Relaxed structures from a DFT study of Al on Ga's site at the As core of the 90° Shockley partial in GaAs (F-43m)

They can include metastable forms and reference structures, such as a clean host or a free molecule. Learned potentials proposed many of the starting structures, and made any amorphous part.

The defect in the dipole's cell (AlAs288Ga287, charge +2), relaxed in r2SCAN:
576
Lattice="19.6274 -19.6999 0.0151 21.968 19.6999 -0.0305 0 0 16.0337" pbc="T T T"
Ga 22.724 -15.988 0.01
As 15.679 -13.532 0.01
As 22.623 -13.535 0.006
Ga 17.999 -12.709 0.01
As 10.981 -10.257 0.02
As 17.969 -10.249 0.008
Ga 20.287 -9.432 0.005
As 20.323 -6.973 0.005
As 27.201 -6.989 0
Ga 22.64 -6.151 0.002
Ga 29.505 -6.2 0.018
Ga 8.6 -6.129 0.015
Ga 15.702 -6.146 0.002
As 8.51 -3.666 0.017
As 15.825 -3.687 -0.001
As 22.76 -3.691 0
As 29.562 -3.744 0.011
Ga 3.815 -2.873 0.011
Ga 18.186 -2.872 0.003
Ga 25.081 -2.863 -0.008
As 18.522 -0.425 0.001
Ga 1.115 0.423 0.009
As 35.447 2.824 0.008
As 21.141 2.874 -0.005
As 14.351 3.001 -0.004
Ga 23.475 3.71 -0.008
Ga 37.758 3.71 -0.016
Ga 16.643 3.754 -0.003
As 30.602 6.102 0.029
As 16.709 6.187 0.006
As 23.583 6.164 -0.004
Ga 19.006 6.994 -0.003
Ga 25.914 6.975 0
Ga 32.941 6.954 0.001
As 12.133 9.413 -0.011
As 19.024 9.439 0.002
As 25.949 9.437 -0.003
Ga 14.431 10.207 0.027
Ga 21.323 10.265 -0.007
Ga 28.275 10.254 0.009
As 21.283 12.721 -0.011
As 28.25 12.722 -0.007
Ga 16.69 13.464 -0.01
Ga 23.587 13.541 -0.014
As 23.477 15.999 -0.024
Ga 18.851 16.798 -0.021
As 3.467 -0.418 0.061
Ga 7.896 0.425 0.07
Ga 30.585 3.617 0.082
As 14.405 12.645 0.068
Ga 31.873 -3.016 0.213
Ga 13.899 0.618 0.245
As 32.433 -0.627 0.722
Ga 11.623 0.617 1.335
As 34.726 -0.618 1.741
Ga 12.177 -6.066 1.947
As 12.235 -3.577 1.862
As 28.787 -0.476 1.946
Ga 24.324 0.428 1.93
As 10.966 2.935 1.904
As 16.986 -16.816 2.008
Ga 19.288 -15.981 2.013
As 19.17 -13.531 2.011
As 26.043 -13.501 1.99
Ga 14.468 -12.747 2.015
Ga 21.473 -12.709 2.008
As 14.467 -10.265 2.009
As 21.438 -10.256 2.007
As 28.306 -10.256 1.992
Ga 30.616 -9.505 2.003
Ga 9.817 -9.4 2.029
Ga 16.8 -9.436 2.014
Ga 23.74 -9.43 2.007
As 30.606 -7.08 2.008
As 16.84 -6.967 2.019
As 23.768 -6.979 2.005
As 9.829 -6.907 2.016
Ga 19.176 -6.154 2.012
Ga 26.072 -6.173 2.001
As 5.026 -3.676 2.023
As 19.303 -3.693 2.017
As 26.163 -3.717 1.997
Ga 35.107 -3.037 2.008
Ga 21.641 -2.859 2.001
Ga 28.468 -2.933 2.012
Ga 14.672 -2.825 1.983
As 21.966 -0.41 1.981
Ga 17.484 0.429 2.022
Ga 39.282 0.434 1.966
As 4.238 2.875 1.999
As 17.714 2.878 2.003
As 24.635 2.874 1.985
Al 34.145 3.564 2.007
Ga 20.023 3.705 2.001
Ga 27.01 3.669 1.996
Ga 6.489 3.764 1.963
Ga 13.213 3.825 1.978
As 27.088 6.138 1.999
As 34.101 6.063 1.994
As 13.269 6.24 2.005
As 20.128 6.158 2.002
Ga 29.436 6.939 2.039
Ga 8.701 7.016 1.95
Ga 15.577 6.987 2.011
Ga 22.438 6.989 2.001
As 15.581 9.421 2.026
As 22.473 9.446 2
As 29.463 9.427 2.013
Ga 17.873 10.241 2.008
Ga 24.789 10.268 2
As 17.834 12.689 2.006
As 24.763 12.73 1.994
Ga 20.12 13.524 1.995
Ga 27.081 13.56 1.999
As 20.009 15.979 1.983
Ga 22.29 16.814 1.978
As 21.976 19.273 1.978
Ga 32.891 -6.301 2.115
Ga 7.346 -2.81 2.06
As 15.178 -0.405 2.065
Ga 4.638 0.431 2.057
As 31.708 2.765 2.136
As 32.854 -3.871 2.238
As 7.028 -0.354 2.199
Ga 31.032 0.391 2.451
As 11.76 -0.371 3.671
Ga 11.171 -2.77 3.918
As 38.085 -0.429 3.91
Ga 27.642 0.404 3.901
Ga 35.699 0.418 3.878
Ga 9.857 3.813 3.936
As 9.845 6.238 3.948
As 20.44 -16.822 4.016
Ga 22.727 -15.985 4.016
As 15.676 -13.543 4.014
As 22.616 -13.539 4.013
Ga 17.998 -12.717 4.013
Ga 24.906 -12.715 4.008
As 10.982 -10.267 4.026
As 17.971 -10.258 4.013
As 24.864 -10.272 4.009
Ga 27.159 -9.476 4
Ga 13.304 -9.396 4.005
Ga 20.289 -9.439 4.011
As 20.326 -6.982 4.01
As 27.157 -7.044 4.006
As 13.324 -6.905 3.985
Ga 29.467 -6.334 4.012
Ga 22.639 -6.153 4.007
Ga 15.68 -6.116 4.02
Ga 8.673 -6.022 4.026
As 29.458 -3.92 4
As 36.239 -3.768 4.03
As 22.756 -3.698 4.003
As 15.775 -3.647 4.03
As 8.694 -3.509 4.028
Ga 3.79 -2.885 4.017
Ga 18.157 -2.853 4.016
Ga 25.072 -2.876 3.998
As 3.456 -0.428 4.016
As 25.341 -0.422 3.971
Ga 1.131 0.427 3.994
Ga 20.863 0.426 4.014
As 28.147 2.827 4.023
As 14.291 2.883 3.965
As 21.151 2.874 4.001
As 35.419 2.859 3.991
As 7.574 2.993 3.988
Ga 16.589 3.696 4.004
Ga 23.487 3.705 3.993
Ga 37.758 3.7 3.978
As 16.683 6.146 4.014
As 23.595 6.166 3.999
Ga 32.942 6.94 4.005
Ga 12.138 7.022 4.007
Ga 18.985 6.967 4.006
Ga 25.927 6.985 4
As 12.129 9.446 4.011
As 19.013 9.417 4.007
As 25.97 9.455 4
Ga 14.44 10.197 4.038
Ga 21.312 10.252 4.004
Ga 28.301 10.292 4.009
As 21.275 12.708 3.999
As 28.306 12.778 3.998
Ga 16.691 13.482 4.018
Ga 23.577 13.53 3.995
As 23.46 15.986 3.985
Ga 18.854 16.818 3.979
As 18.505 -0.407 4.063
Ga 14.062 0.42 4.059
Ga 30.567 3.608 4.131
As 30.597 6.095 4.071
As 14.423 12.625 4.078
Ga 31.668 -3.044 4.242
Ga 8.052 0.608 4.262
As 31.151 -0.64 4.771
Ga 10.322 0.611 5.351
As 28.847 -0.624 5.759
As 34.781 -0.481 5.924
Ga 39.253 0.423 5.925
As 10.944 2.93 5.916
As 16.964 -16.824 6.015
Ga 19.273 -15.991 6.019
As 19.16 -13.538 6.021
As 26.044 -13.5 6.025
Ga 14.509 -12.704 6.018
Ga 21.466 -12.719 6.02
As 21.43 -10.265 6.018
As 28.309 -10.256 6.004
As 14.485 -10.236 6.007
Ga 30.611 -9.481 6.032
Ga 9.818 -9.405 6.029
Ga 16.815 -9.425 6.015
Ga 23.731 -9.441 6.011
As 30.604 -7.053 6.039
As 16.853 -6.964 6.01
As 23.754 -6.993 6.013
As 9.829 -6.911 6.027
Ga 19.186 -6.152 6.013
Ga 26.059 -6.203 6.012
Ga 12.174 -6.066 6.008
As 26.125 -3.757 6.011
As 5.004 -3.702 6.013
As 19.311 -3.695 6.009
As 12.227 -3.573 6.005
Ga 28.424 -3.028 5.985
Ga 21.648 -2.864 6.009
Ga 35.08 -2.945 6.016
Ga 7.316 -2.833 6.014
As 21.972 -0.416 6.013
Ga 4.486 0.434 6.04
Ga 24.297 0.44 5.994
As 4.234 2.886 6.007
As 17.697 2.869 6.011
As 24.617 2.883 6.006
Ga 13.235 3.729 5.975
Ga 20.018 3.694 6.004
Ga 26.976 3.698 6
Ga 34.24 3.688 6.037
Ga 6.499 3.765 6.018
As 13.258 6.171 5.995
As 20.124 6.151 6.009
As 27.077 6.158 6.012
As 34.156 6.15 6.009
Ga 8.707 7.009 5.969
Ga 15.558 6.966 6.019
Ga 22.437 6.978 6.004
Ga 29.421 6.967 6.047
As 15.576 9.405 6.039
As 22.471 9.436 6.006
As 29.457 9.444 6.021
Ga 17.871 10.223 6.012
Ga 24.787 10.255 6.004
As 17.841 12.669 6.01
As 24.755 12.716 5.998
Ga 20.12 13.529 6.001
Ga 27.071 13.539 5.996
As 20.009 15.987 5.988
Ga 22.291 16.823 5.988
As 21.982 19.284 5.961
Ga 32.9 -6.29 6.092
Ga 14.638 -2.795 6.057
As 6.781 -0.413 6.098
Ga 17.332 0.427 6.067
As 31.911 2.823 6.149
As 32.868 -3.856 6.171
As 14.934 -0.342 6.195
Ga 32.554 0.442 6.457
As 10.191 -0.398 7.674
Ga 10.828 -2.796 7.919
As 25.499 -0.421 7.935
Ga 27.895 0.418 7.895
Ga 35.934 0.391 7.88
Ga 9.871 3.781 7.933
As 20.436 -16.823 8.024
Ga 22.724 -15.988 8.026
As 15.68 -13.531 8.026
As 22.623 -13.535 8.023
Ga 18 -12.708 8.027
Ga 24.904 -12.675 8.017
As 10.981 -10.258 8.037
As 17.969 -10.248 8.024
As 24.878 -10.234 8.017
Ga 13.314 -9.422 8.015
Ga 20.288 -9.432 8.022
Ga 27.182 -9.435 8.008
As 20.323 -6.973 8.022
As 27.201 -6.989 8.017
As 13.354 -6.946 7.993
Ga 22.64 -6.151 8.019
Ga 29.505 -6.2 8.035
Ga 8.6 -6.129 8.032
Ga 15.702 -6.146 8.018
As 36.23 -3.794 8.004
As 8.51 -3.666 8.034
As 15.825 -3.687 8.016
As 22.76 -3.691 8.017
As 29.562 -3.743 8.028
Ga 3.815 -2.873 8.028
Ga 18.186 -2.872 8.02
Ga 25.081 -2.863 8.009
As 18.522 -0.425 8.018
As 38.233 -0.437 7.963
Ga 1.114 0.423 8.026
Ga 20.849 0.427 8.001
As 35.448 2.825 8.02
As 7.625 2.891 8.001
As 21.141 2.874 8.012
As 28.184 2.856 7.98
As 14.352 3.001 8.013
Ga 23.475 3.71 8.009
Ga 37.759 3.712 8.003
Ga 16.643 3.754 8.013
As 30.602 6.102 8.046
As 9.839 6.21 7.967
As 16.71 6.187 8.022
As 23.583 6.165 8.013
Ga 12.139 6.985 7.997
Ga 19.006 6.994 8.014
Ga 25.914 6.975 8.017
Ga 32.94 6.953 8.015
As 12.133 9.413 8.006
As 19.024 9.439 8.019
As 25.949 9.437 8.014
Ga 14.431 10.207 8.043
Ga 21.323 10.265 8.01
Ga 28.276 10.254 8.026
As 21.283 12.721 8.006
As 28.25 12.722 8.01
Ga 16.69 13.464 8.007
Ga 23.587 13.541 8.003
As 23.477 15.999 7.993
Ga 18.852 16.798 7.995
As 3.466 -0.418 8.078
Ga 7.897 0.425 8.085
Ga 30.588 3.617 8.099
As 14.405 12.645 8.085
Ga 31.873 -3.015 8.231
Ga 13.899 0.618 8.262
As 32.433 -0.626 8.74
Ga 11.623 0.617 9.349
As 34.727 -0.618 9.756
As 12.235 -3.577 9.879
Ga 24.324 0.428 9.947
As 10.966 2.935 9.92
As 16.986 -16.816 10.025
Ga 19.289 -15.981 10.029
As 19.17 -13.53 10.028
As 26.043 -13.501 10.007
Ga 14.471 -12.746 10.032
Ga 21.474 -12.709 10.025
As 14.467 -10.264 10.026
As 21.439 -10.256 10.023
As 28.306 -10.256 10.009
Ga 30.616 -9.505 10.02
Ga 9.817 -9.4 10.045
Ga 16.801 -9.435 10.031
Ga 23.74 -9.43 10.024
As 30.606 -7.08 10.025
As 16.84 -6.966 10.036
As 23.768 -6.979 10.022
As 9.829 -6.907 10.032
Ga 19.177 -6.154 10.028
Ga 26.072 -6.173 10.018
Ga 12.176 -6.065 9.964
As 5.026 -3.676 10.04
As 19.303 -3.693 10.034
As 26.163 -3.717 10.014
Ga 35.107 -3.037 10.024
Ga 21.641 -2.859 10.018
Ga 28.468 -2.933 10.029
Ga 14.672 -2.825 10
As 28.787 -0.476 9.962
As 21.966 -0.41 9.998
Ga 17.484 0.429 10.039
Ga 39.281 0.434 9.983
As 4.238 2.875 10.016
As 17.714 2.878 10.02
As 24.636 2.874 10.002
Ga 34.156 3.572 10.024
Ga 20.023 3.705 10.018
Ga 27.01 3.669 10.012
Ga 6.489 3.763 9.979
Ga 13.213 3.824 9.994
As 27.089 6.138 10.016
As 34.102 6.072 10.011
As 13.269 6.24 10.022
As 20.128 6.158 10.019
Ga 8.701 7.015 9.967
Ga 15.577 6.987 10.028
Ga 22.438 6.989 10.018
As 15.581 9.421 10.043
As 22.473 9.446 10.017
As 29.463 9.427 10.03
Ga 17.873 10.241 10.024
Ga 24.789 10.268 10.017
As 17.834 12.689 10.023
As 24.763 12.73 10.011
Ga 20.12 13.524 10.012
Ga 27.081 13.56 10.016
As 20.008 15.978 10
Ga 22.289 16.814 9.995
As 21.975 19.273 9.995
Ga 32.891 -6.301 10.131
Ga 7.345 -2.811 10.077
As 15.179 -0.405 10.082
Ga 4.638 0.431 10.074
Ga 29.437 6.939 10.056
As 7.028 -0.354 10.215
As 31.709 2.77 10.152
As 32.854 -3.871 10.255
Ga 31.032 0.396 10.468
As 11.758 -0.37 11.687
Ga 11.171 -2.77 11.935
As 38.083 -0.43 11.927
Ga 27.643 0.404 11.917
Ga 35.696 0.416 11.893
As 20.44 -16.822 12.033
Ga 22.727 -15.985 12.033
As 15.677 -13.542 12.031
As 22.616 -13.539 12.03
Ga 17.999 -12.716 12.03
Ga 24.906 -12.715 12.025
As 10.982 -10.267 12.043
As 17.971 -10.258 12.03
As 24.864 -10.272 12.026
Ga 27.159 -9.476 12.017
Ga 13.304 -9.395 12.022
Ga 20.289 -9.439 12.028
As 20.326 -6.982 12.027
As 27.157 -7.044 12.022
As 13.324 -6.904 12.002
Ga 29.467 -6.334 12.028
Ga 22.639 -6.153 12.024
Ga 15.68 -6.116 12.037
Ga 8.673 -6.022 12.043
As 29.458 -3.92 12.017
As 36.239 -3.767 12.047
As 22.757 -3.697 12.02
As 15.775 -3.647 12.047
As 8.694 -3.51 12.045
Ga 3.79 -2.886 12.034
Ga 18.157 -2.853 12.033
Ga 25.072 -2.876 12.015
As 3.456 -0.428 12.033
As 25.342 -0.422 11.988
Ga 1.131 0.427 12.011
Ga 20.864 0.426 12.031
As 28.149 2.827 12.039
As 14.291 2.884 11.982
As 21.152 2.874 12.018
As 35.419 2.857 12.01
As 7.574 2.993 12.005
Ga 16.589 3.696 12.021
Ga 23.487 3.705 12.01
Ga 37.757 3.701 11.993
Ga 9.858 3.812 11.952
As 16.683 6.147 12.031
As 9.845 6.238 11.965
As 23.596 6.166 12.016
Ga 32.941 6.939 12.025
Ga 12.138 7.022 12.023
Ga 18.985 6.967 12.022
Ga 25.927 6.985 12.017
As 12.129 9.446 12.028
As 19.013 9.417 12.024
As 25.97 9.455 12.017
Ga 21.312 10.252 12.021
Ga 28.301 10.292 12.026
As 21.275 12.708 12.016
As 28.306 12.778 12.014
Ga 16.69 13.482 12.035
Ga 23.577 13.53 12.012
As 23.46 15.986 12.002
Ga 18.854 16.818 11.996
As 18.506 -0.407 12.08
Ga 14.061 0.421 12.076
Ga 30.571 3.609 12.147
As 30.597 6.095 12.088
Ga 14.44 10.196 12.055
As 14.423 12.624 12.095
Ga 31.668 -3.044 12.259
Ga 8.052 0.608 12.278
As 31.151 -0.64 12.786
Ga 10.322 0.612 13.369
As 28.848 -0.624 13.776
As 34.78 -0.481 13.941
Ga 39.252 0.423 13.942
As 10.944 2.93 13.933
As 16.964 -16.824 14.031
Ga 19.273 -15.991 14.035
As 19.16 -13.538 14.038
As 26.044 -13.5 14.041
Ga 14.508 -12.704 14.035
Ga 21.466 -12.719 14.036
As 21.43 -10.265 14.035
As 28.308 -10.256 14.021
As 14.485 -10.236 14.023
Ga 30.611 -9.481 14.049
Ga 9.818 -9.404 14.046
Ga 16.815 -9.425 14.032
Ga 23.731 -9.441 14.028
As 16.853 -6.964 14.027
As 23.754 -6.993 14.03
As 9.829 -6.911 14.044
Ga 19.186 -6.152 14.03
Ga 26.059 -6.203 14.028
Ga 12.174 -6.066 14.025
As 26.125 -3.757 14.027
As 5.004 -3.702 14.03
As 19.311 -3.695 14.026
As 12.227 -3.572 14.021
Ga 28.424 -3.029 14.002
Ga 21.648 -2.864 14.026
Ga 35.08 -2.945 14.034
Ga 7.316 -2.834 14.031
As 21.972 -0.416 14.03
Ga 24.297 0.44 14.011
As 4.234 2.886 14.024
As 17.697 2.869 14.028
As 24.617 2.883 14.023
Ga 13.235 3.729 13.991
Ga 20.018 3.694 14.021
Ga 26.976 3.697 14.015
Ga 6.499 3.765 14.035
As 13.258 6.172 14.012
As 20.124 6.151 14.026
As 27.077 6.158 14.029
As 34.156 6.15 14.028
Ga 8.707 7.009 13.986
Ga 15.558 6.966 14.036
Ga 22.437 6.978 14.02
As 22.471 9.436 14.023
As 29.457 9.445 14.038
Ga 17.871 10.223 14.028
Ga 24.787 10.255 14.021
As 17.841 12.669 14.026
As 24.755 12.716 14.015
Ga 20.119 13.529 14.018
Ga 27.072 13.538 14.013
As 20.008 15.988 14.005
Ga 22.291 16.823 14.005
As 21.981 19.284 13.978
As 30.604 -7.053 14.055
Ga 32.9 -6.29 14.109
Ga 14.638 -2.795 14.074
As 6.782 -0.413 14.115
Ga 4.486 0.435 14.056
Ga 17.332 0.427 14.083
Ga 34.241 3.687 14.054
Ga 29.421 6.967 14.064
As 15.576 9.405 14.056
As 32.868 -3.857 14.188
As 14.933 -0.342 14.212
As 31.911 2.824 14.166
Ga 32.552 0.442 14.472
As 10.191 -0.399 15.693
Ga 10.828 -2.797 15.936
Ga 27.895 0.417 15.911
Ga 35.934 0.391 15.896
As 20.435 -16.823 16.04
Ga 24.904 -12.675 16.034
As 24.878 -10.234 16.034
Ga 13.314 -9.422 16.032
Ga 27.182 -9.435 16.025
As 13.354 -6.946 16.009
As 36.229 -3.794 16.021
As 25.499 -0.421 15.952
As 38.232 -0.437 15.98
Ga 20.849 0.427 16.018
As 7.625 2.891 16.018
As 28.184 2.856 15.997
Ga 9.871 3.781 15.95
As 9.839 6.21 15.984
Ga 12.139 6.985 16.014
